When Rb5Cl4I (P4/mmm) (pressurized to 0.5 GPa) is calculated with PBE, the volumetric change is -3.954 %.
When RuSn2 (I4/mcm) (pressurized to 15 GPa) is calculated with r2SCAN, the volumetric change is -8.603 %.
We ran PBE on ScAlN2 (P4/mmm) (pressurized to 6 GPa) and found that its volumetric change is -2.632 %.
When disilicon carbide (P3m1) (pressurized to 6 GPa) is calculated with PBEsol, the volumetric change is -4.036 %.
We ran PBEsol on Li2CuAlAs2 (R3m) (at 10 GPa) and found that its volumetric change is -11.45 %.
We ran PBEsol on Ti3Co3GeSi2 (P-62m) (pressurized to 6 GPa) and found that its volumetric change is -2.845 %.
When SrAg2Si2 (I4/mmm) (pressurized to 3 GPa) is calculated with PBE, the volumetric change is -3.747 %.
We ran PBE on TiMoN2 (P-6m2) (pressurized to 3 GPa) and found that its volumetric change is -0.960 %.
When chalcopyrite AgInSe2 (I-42d) (at 1.5 GPa) is calculated with PBEsol, the volumetric change is -2.552 %.
We ran PBE on Zr2Mo3C3Sn2 (P3m1) (pressurized to 12 GPa) and found that its volumetric change is -7.993 %.
When rhombohedral perovskite BiAlO3 (pressurized to 5 GPa) is calculated with PBEsol, the volumetric change is -3.291 %.
When HfNbO4 (P-4m2) (pressurized to 6 GPa) is calculated with PBE, the volumetric change is -3.112 %.